DFT results

Mn3Ga (Pm-3n), +1% uniaxial strain along [111] by DFT (r2SCAN) => mean density of states in a window of roughly ±0.2 eV centred on EF 0.415 states/eV per atom, spin polarization near EF -11.15 %, highest spin magnetic moment among all atomic sites 3.774 Bohr magnetons; vs observed: unstrained Mn3Ga (D0_22, I4/mmm): ordered moment 3.29 μB (for Mn, 2b site, total magnitude, tilted 21 deg from c-axis, neutron diffraction)
Pd3Cu3Ge2 (R-3m, #166), P = 4 GPa by DFT (r2SCAN) => mean density of states in a window of roughly ±0.2 eV centred on EF 0.350 states/eV per atom
AlP (P-6m2, #187) by r²SCAN+D3(BJ) => mean density of states in a window of roughly ±0.2 eV centred on EF 0.273 states/eV per atom, mean magnitude of the group velocity on the Fermi surface 12.38 10⁵ m/s, energy difference ΔE with respect to the zincblende phase 576.5 meV atom⁻¹
KCuCrN2 (P-4m2, #115) by DFT (PBE) (remark: doubtful) => mean density of states in a window of roughly ±0.2 eV centred on EF 0.332 states/eV per atom, spin polarization near EF 88.93 %
GeSi3C6 (R3m, #160) by DFT-LDA => mean density of states in a window of roughly ±0.2 eV centred on EF 0.183 states/eV per atom
Ru2NiCu (R3m, #160), in the Co2NiCu lattice by SCAN => mean density of states in a window of roughly ±0.2 eV centred on EF 0.878 states/eV per atom, mean magnitude of the group velocity on the Fermi surface 3.894 10⁵ m/s
TiSeTe, two-dimensional crystal by DFT (PBEsol) => mean density of states in a window of roughly ±0.2 eV centred on EF 0.493 states/eV per atom, mean in-plane stiffness (2D Young's modulus) 50.71 N/m
HfCo2 (Fd-3m), at 12 GPa by PW91 => mean density of states in a window of roughly ±0.2 eV centred on EF 1.177 states/eV per atom
PtCoNi2Si4 (Pm, #6), in the PtPdNi2Si4 lattice by DFT (PBE) => mean density of states in a window of roughly ±0.2 eV centred on EF 0.312 states/eV per atom
TaNb2P3 (I4/mmm), at 12 GPa by DFT (PBEsol) => mean density of states in a window of roughly ±0.2 eV centred on EF 0.684 states/eV per atom
AgInO2 (P4/mmm, #123) by optB86b-vdW (remark: doubtful) => mean density of states in a window of roughly ±0.2 eV centred on EF 0.259 states/eV per atom
Sn5C2Ge3 (I-4m2, #119) by DFT (PBEsol) => mean density of states in a window of roughly ±0.2 eV centred on EF 0.121 states/eV per atom